First-principles data

SnC (space group R3m, no. 160) was studied in PET-MAD-S 1.6 (machine-learned potential), where its V/N equals 16.1 A^3/atom.